DFT results

Ir(111), with a quarter layer of O in fcc hollows (2×2), surface Ir atom (bonded to 9 Ir, and to C of the adsorbate; 1.1 Å below the adsorbate-free surface's top heavy atom) beside intact adsorbed acetylacetone (enol), coverage 0.98 per nm²; r²SCAN ΔSCF on r²SCAN+rVV10 geometries (remark: its lab check passed, but had no case like this; a bond of the surface opens); E_B(Ir 4f7/2) (E_F = 0, calibrated to one experimental line) 60.43 eV; ΔE_B(Ir 4f7/2) relative to the substrate line -0.38 eV; initial-state contribution to the Ir 4f7/2 core-level shift relative to the substrate peak -0.50 eV; final-state component of the Ir 4f7/2 CLS (referenced to the substrate line) 0.12 eV